1. amorphous InGaZnO_x (In/Ga/Zn molar ratio 1/2/1), O atom (neighbours Ga at 1.85 Å (which has 4 O), Ga at 1.86 Å (4 O), Ga at 2.01 Å (6 O)), no defects, quench #3, broadening = 1 eV, energy calibrated to expt. ZnO peak: r2SCAN with a full core hole (remark: such values missed their lab check; a learned potential made the glass) onset of the O K-edge absorption (where the cross-section reaches 0.25 Mb) 532.32 eV, centroid of the O K-edge absorption (over 528 to 548 eV) 538.91 eV, peak energy of the O K-edge absorption (1st of 2 peaks) 535.6 eV, peak energy of the O K-edge absorption (2nd of 2 peaks) 542.1 eV
2. non-crystalline InGaZnO$_4$, O atom (neighbours In at 2.07 Å (which has 6 O), In at 2.12 Å (6 O), In at 2.21 Å (6 O)), no defects, quench #6, broadening = 1 eV, energy calibrated to expt. ZnO peak: r2SCAN with half a core hole (remark: such values missed their lab check; a learned potential made the glass) onset of the O K-edge absorption (where the cross-section reaches 0.25 Mb) 531.13 eV, centroid of the O K-edge absorption (over 528 to 548 eV) 538.01 eV, peak energy of the O K-edge absorption (1st of 2 peaks) 533.3 eV, peak energy of the O K-edge absorption (2nd of 2 peaks) 537.2 eV
3. amorphous InGaZnO_x (In/Ga/Zn molar ratio 1/3/2), O atom (neighbours Ga at 1.82 Å (which has 4 O), Ga at 1.84 Å (4 O), Zn at 2.25 Å (5 O), Zn at 2.41 Å (5 O)), no defects, quench #2, broadening = 1 eV, energy calibrated to expt. ZnO peak: r2SCAN with a full core hole (remark: such values missed their lab check; a learned potential made the glass) onset of the O K-edge absorption (where the cross-section reaches 0.25 Mb) 532.62 eV, centroid of the O K-edge absorption (over 528 to 548 eV) 538.57 eV, peak energy of the O K-edge absorption (1st of 3 peaks) 535.6 eV, peak energy of the O K-edge absorption (2nd of 3 peaks) 538.0 eV, peak energy of the O K-edge absorption (3rd of 3 peaks) 546.9 eV
4. amorphous InGaZnO_x (In/Ga/Zn molar ratio 3/1/1), O atom (of a hydroxyl; neighbours Ga at 2.15 Å (which has 5 O), In at 2.16 Å (5 O); H at 0.967 Å; 0.97 Å from the defect) at interstitial H (charge +1; as a hydroxyl; nearest metals Ga at 2.6 Å, In at 2.6 Å, In at 2.6 Å, In at 3.0 Å and Zn at 3.2 Å), broadening = 1 eV, energy calibrated to expt. ZnO peak: r2SCAN with half a core hole (remark: such values missed their lab check; a learned potential made the glass) onset of the O K-edge absorption (where the cross-section reaches 0.25 Mb) 532.99 eV, centroid of the O K-edge absorption (over 528 to 548 eV) 539.64 eV, peak energy of the O K-edge absorption (1st of 4 peaks) 535.3 eV, peak energy of the O K-edge absorption (2nd of 4 peaks) 537.3 eV, peak energy of the O K-edge absorption (3rd of 4 peaks) 540.4 eV, peak energy of the O K-edge absorption (4th of 4 peaks) 546.3 eV
5. amorphous InGaZnO_x (In/Ga/Zn molar ratio 1/1/2), O atom (neighbours Ga at 1.91 Å (which has 5 O), Zn at 2.08 Å (4 O), Zn at 2.09 Å (4 O), In at 2.21 Å (6 O); 2.25 Å from the defect) at an O vacancy (charge +2; the missing O was bonded to 1 In, 1 Ga and 2 Zn; nearest metals Zn at 1.7 Å, In at 2.3 Å, Ga at 2.5 Å, Zn at 3.1 Å and Zn at 3.3 Å), broadening = 1 eV, energy calibrated to expt. ZnO peak: r2SCAN with half a core hole (remark: such values missed their lab check; a learned potential made the glass; includes a lasting rearrangement of the glass) onset of the O K-edge absorption (where the cross-section reaches 0.25 Mb) 531.96 eV, centroid of the O K-edge absorption (over 528 to 548 eV) 538.75 eV, peak energy of the O K-edge absorption (1st of 3 peaks) 533.5 eV, peak energy of the O K-edge absorption (2nd of 3 peaks) 536.6 eV, peak energy of the O K-edge absorption (3rd of 3 peaks) 547.5 eV
6. non-crystalline In-Ga oxide of metal composition In:Ga = 1:1, O atom (neighbours Ga at 2.02 Å (which has 5 O), In at 2.17 Å (5 O), In at 2.19 Å (6 O), Ga at 2.27 Å (4 O); 2.37 Å from the defect) at an O vacancy (charge 0; the missing O was bonded to 3 In and 1 Ga; nearest metals Ga at 1.8 Å, In at 1.8 Å, In at 2.2 Å, In at 2.5 Å and Ga at 3.3 Å), broadening = 1 eV, energy calibrated to expt. ZnO peak: r2SCAN with half a core hole (remark: such values missed their lab check; a learned potential made the glass) onset of the O K-edge absorption (where the cross-section reaches 0.25 Mb) 530.80 eV, centroid of the O K-edge absorption (over 528 to 548 eV) 538.25 eV, peak energy of the O K-edge absorption (1st of 2 peaks) 534.3 eV, peak energy of the O K-edge absorption (2nd of 2 peaks) 538.2 eV
7. amorphous InGaZnO_x (In/Ga/Zn molar ratio 2/2/1), O atom (neighbours Ga at 1.82 Å (which has 4 O), Zn at 2.04 Å (5 O), In at 2.20 Å (6 O)), no defects, quench #1, broadening = 1 eV, energy calibrated to expt. ZnO peak: r2SCAN with a full core hole (remark: such values missed their lab check; a learned potential made the glass) onset of the O K-edge absorption (where the cross-section reaches 0.25 Mb) 532.13 eV, centroid of the O K-edge absorption (over 528 to 548 eV) 538.22 eV, peak energy of the O K-edge absorption (1st of 2 peaks) 533.9 eV, peak energy of the O K-edge absorption (2nd of 2 peaks) 535.9 eV
8. amorphous InGaZnO_x (In/Ga/Zn molar ratio 3/1/2), O atom (neighbours Ga at 1.88 Å (which has 4 O), Zn at 1.90 Å (4 O), Zn at 1.95 Å (4 O), Zn at 2.10 Å (4 O)), no defects, quench #4, broadening = 1 eV, energy calibrated to expt. ZnO peak: r2SCAN with half a core hole (remark: such values missed their lab check; a learned potential made the glass) onset of the O K-edge absorption (where the cross-section reaches 0.25 Mb) 532.76 eV, centroid of the O K-edge absorption (over 528 to 548 eV) 539.10 eV, peak energy of the O K-edge absorption (1st of 2 peaks) 537.6 eV, peak energy of the O K-edge absorption (2nd of 2 peaks) 542.5 eV
9. non-crystalline In$_2$O$_3$, O atom (neighbours In at 2.07 Å (which has 5 O), In at 2.11 Å (5 O), In at 2.14 Å (6 O)), no defects, quench #3, broadening = 1 eV, energy calibrated to expt. ZnO peak: r2SCAN with half a core hole (remark: such values missed their lab check; a learned potential made the glass) onset of the O K-edge absorption (where the cross-section reaches 0.25 Mb) 531.10 eV, centroid of the O K-edge absorption (over 528 to 548 eV) 538.49 eV, peak energy of the O K-edge absorption (1st of 3 peaks) 533.3 eV, peak energy of the O K-edge absorption (2nd of 3 peaks) 535.4 eV, peak energy of the O K-edge absorption (3rd of 3 peaks) 540.2 eV
10. non-crystalline In-Zn oxide of metal composition In:Zn = 1:1, O atom (neighbours Zn at 1.85 Å (which has 4 O), In at 2.13 Å (6 O), In at 2.19 Å (6 O); 3.82 Å from the defect) at an O vacancy (charge 0; the missing O was bonded to 4 In; nearest metals In at 1.7 Å, In at 2.2 Å, In at 2.3 Å, In at 2.6 Å and Zn at 3.1 Å), broadening = 1 eV, energy calibrated to expt. ZnO peak: r2SCAN with half a core hole (remark: such values missed their lab check; a learned potential made the glass; includes a lasting rearrangement of the glass) onset of the O K-edge absorption (where the cross-section reaches 0.25 Mb) 530.81 eV, centroid of the O K-edge absorption (over 528 to 548 eV) 538.60 eV, peak energy of the O K-edge absorption (1st of 4 peaks) 534.2 eV, peak energy of the O K-edge absorption (2nd of 4 peaks) 539.7 eV, peak energy of the O K-edge absorption (3rd of 4 peaks) 544.7 eV, peak energy of the O K-edge absorption (4th of 4 peaks) 547.4 eV
11. amorphous In-Ga oxide (In:Ga = 3:1), mean spectrum of 8 random O atoms, defect-free, quenched sample 2, 1 eV broadening, energy scale calibrated to ZnO's measured peak: r2SCAN with a full core hole (remark: such values missed their lab check; a learned potential made the glass) onset of the O K-edge absorption (where the cross-section reaches 0.25 Mb) 531.65 eV, centroid of the O K-edge absorption (over 528 to 548 eV) 538.21 eV, peak energy of the O K-edge absorption (1st of 2 peaks) 533.4 eV, peak energy of the O K-edge absorption (2nd of 2 peaks) 537.4 eV
12. amorphous InGaZnO_x (In/Ga/Zn molar ratio 5/1/3), O atom (neighbours Zn at 1.89 Å (which has 4 O), Zn at 1.98 Å (4 O), In at 2.08 Å (6 O), In at 2.32 Å (6 O)), no defects, quench #3, broadening = 1 eV, energy calibrated to expt. ZnO peak: r2SCAN with a full core hole (remark: such values missed their lab check; a learned potential made the glass) onset of the O K-edge absorption (where the cross-section reaches 0.25 Mb) 531.72 eV, centroid of the O K-edge absorption (over 528 to 548 eV) 538.78 eV, peak energy of the O K-edge absorption (1st of 3 peaks) 533.8 eV, peak energy of the O K-edge absorption (2nd of 3 peaks) 536.0 eV, peak energy of the O K-edge absorption (3rd of 3 peaks) 539.8 eV
13. amorphous InGaZnO_x (In/Ga/Zn molar ratio 1/3/6), O atom (neighbours Ga at 1.89 Å (which has 5 O), Zn at 1.98 Å (4 O), In at 2.11 Å (6 O), Zn at 2.48 Å (6 O)), no defects, quench #4, broadening = 1 eV, energy calibrated to expt. ZnO peak: r2SCAN with a full core hole (remark: such values missed their lab check; a learned potential made the glass) onset of the O K-edge absorption (where the cross-section reaches 0.25 Mb) 532.40 eV, centroid of the O K-edge absorption (over 528 to 548 eV) 538.40 eV, peak energy of the O K-edge absorption (1st of 3 peaks) 534.3 eV, peak energy of the O K-edge absorption (2nd of 3 peaks) 537.1 eV, peak energy of the O K-edge absorption (3rd of 3 peaks) 540.8 eV
14. amorphous InGaZnO_x (In/Ga/Zn molar ratio 4/1/1), O atom (neighbours Ga at 1.82 Å (which has 4 O), Zn at 1.85 Å (4 O), In at 2.22 Å (4 O); 3.37 Å from the defect) at an O vacancy (charge 0; the missing O was bonded to 3 In and 1 Ga; nearest metals Ga at 1.5 Å, In at 1.8 Å, In at 2.3 Å, In at 2.8 Å and In at 3.8 Å), broadening = 1 eV, energy calibrated to expt. ZnO peak: r2SCAN with half a core hole (remark: such values missed their lab check; a learned potential made the glass) onset of the O K-edge absorption (where the cross-section reaches 0.25 Mb) 531.74 eV, centroid of the O K-edge absorption (over 528 to 548 eV) 539.00 eV, peak energy of the O K-edge absorption (1st of 3 peaks) 535.0 eV, peak energy of the O K-edge absorption (2nd of 3 peaks) 536.7 eV, peak energy of the O K-edge absorption (3rd of 3 peaks) 546.5 eV
15. amorphous InGaZnO_x (In/Ga/Zn molar ratio 4/2/3), O atom (of a hydroxyl; neighbours In at 2.22 Å (which has 6 O), In at 2.29 Å (6 O), In at 2.36 Å (7 O); H at 0.971 Å; 0.97 Å from the defect) at interstitial H (charge +1; as a hydroxyl; nearest metals In at 2.7 Å, Ga at 2.7 Å, In at 2.8 Å, In at 2.8 Å and Ga at 3.2 Å), broadening = 1 eV, energy calibrated to expt. ZnO peak: LAK with a full core hole on r2SCAN geometries (remark: such values missed their lab check; a learned potential made the glass) onset of the O K-edge absorption (where the cross-section reaches 0.25 Mb) 533.51 eV, centroid of the O K-edge absorption (over 528 to 548 eV) 538.92 eV, peak energy of the O K-edge absorption (1st of 2 peaks) 535.1 eV, peak energy of the O K-edge absorption (2nd of 2 peaks) 539.4 eV
16. amorphous InGaZnO_x (In/Ga/Zn molar ratio 2/1/1), O atom (neighbours Ga at 1.92 Å (which has 4 O), In at 2.11 Å (5 O), In at 2.25 Å (6 O), In at 2.45 Å (5 O)), no defects, quench #3, broadening = 1 eV, energy calibrated to expt. ZnO peak: r2SCAN with half a core hole (remark: such values missed their lab check; a learned potential made the glass) onset of the O K-edge absorption (where the cross-section reaches 0.25 Mb) 531.95 eV, centroid of the O K-edge absorption (over 528 to 548 eV) 538.46 eV, peak energy of the O K-edge absorption (1st of 4 peaks) 534.6 eV, peak energy of the O K-edge absorption (2nd of 4 peaks) 537.1 eV, peak energy of the O K-edge absorption (3rd of 4 peaks) 539.3 eV, peak energy of the O K-edge absorption (4th of 4 peaks) 541.3 eV
17. amorphous InGaZnO_x (In/Ga/Zn molar ratio 10/1/1), O atom (of a hydroxyl; neighbours In at 2.12 Å (which has 6 O), In at 2.27 Å (5 O), In at 2.31 Å (6 O); H at 1.002 Å; 1.0 Å from the defect) at interstitial H (charge +1; as a hydroxyl; nearest metals In at 2.7 Å, In at 2.7 Å, In at 2.8 Å, In at 2.8 Å and In at 2.9 Å), broadening = 1 eV, energy calibrated to expt. ZnO peak: r2SCAN with half a core hole (remark: such values missed their lab check; a learned potential made the glass) onset of the O K-edge absorption (where the cross-section reaches 0.25 Mb) 532.92 eV, centroid of the O K-edge absorption (over 528 to 548 eV) 540.13 eV, peak energy of the O K-edge absorption (1st of 2 peaks) 534.4 eV, peak energy of the O K-edge absorption (2nd of 2 peaks) 541.0 eV
18. amorphous InGaZnO_x (In/Ga/Zn molar ratio 2/1/2), O atom (neighbours Ga at 1.86 Å (which has 4 O), Zn at 1.88 Å (4 O), In at 2.10 Å (5 O)), no defects, quench #2, broadening = 1 eV, energy calibrated to expt. ZnO peak: r2SCAN with half a core hole (remark: such values missed their lab check; a learned potential made the glass) onset of the O K-edge absorption (where the cross-section reaches 0.25 Mb) 532.39 eV, centroid of the O K-edge absorption (over 528 to 548 eV) 538.85 eV, peak energy of the O K-edge absorption (1st of 3 peaks) 535.0 eV, peak energy of the O K-edge absorption (2nd of 3 peaks) 537.4 eV, peak energy of the O K-edge absorption (3rd of 3 peaks) 547.2 eV